We ran r²SCAN on SrMg12 in I4/mmm and found that its Vzz at the Sr nucleus is 0.62 ×10²¹ V/m², its strontium electric field gradient (EFG) asymmetry parameter is 0.00, its abs(CQ) for Sr is 4.56 MHz and its highest zero-field quadrupole resonance frequency of the Sr nuclei is 0.760 MHz. We ran r²SCAN+rVV10 on triclinic C9H8N2S5 in P-1, No. 2 and found that its mean C Bader volume is 9.5 Å^3, its mean H Bader volume is 5.8 Å^3, its mean N Bader volume is 22.8 Å^3 and its mean S Bader volume is 25.2 Å^3. When BaSr3Ni in Pm-3m is calculated with r²SCAN, the barium site moment is 0.12 μ_B and the nickel site moment is 0.34 μ_B. We ran r²SCAN on triclinic (C4H8N10)Cl2·2H2O in P-1, No. 2 and found that its band gap Eg neglecting spin-orbit coupling (r2SCAN) is 2.43 eV. When BaIrAgIn2 in P4/mmm is calculated with r²SCAN, the bare plasma frequency ωpl is 2.76 eV, the root-mean-square Fermi velocity is 4.88 ×10⁵ m/s, the product of electrical resistivity ρ and carrier mean free path λ is 38.6 ×10⁻¹⁶ Ω m², the lowest Drude plasma frequency is 2.31 eV, the largest intraband plasma frequency is 2.96 eV and the product of bulk resistivity and mean free path (ρ0λ) along the optimal axis is 36.6 ×10⁻¹⁶ Ω m². When orthorhombic CaCoIn4 in Cmcm, No. 63 is calculated with r²SCAN, the net spin moment is 0.00 μB per atom. When CaYRhGe2 in C2/m is calculated with r²SCAN, the optical reflectivity R at 450 nm is 46 %, the optical reflectivity R at 550 nm is 43 %, the optical reflectivity R at 633 nm is 47 % and the optical reflectivity R at 650 nm is 47 %. We ran r²SCAN on monoclinic Sc8Ni2Al in C2/m, No. 12 and found that its bare plasma frequency ωpl is 1.74 eV, its root-mean-square Fermi velocity is 1.71 ×10⁵ m/s, its product of electrical resistivity ρ and carrier mean free path λ is 29.9 ×10⁻¹⁶ Ω m², its lowest Drude plasma frequency is 1.03 eV, its largest intraband plasma frequency is 2.60 eV and its product of bulk resistivity and mean free path (ρ0λ) along the optimal axis is 14.5 ×10⁻¹⁶ Ω m².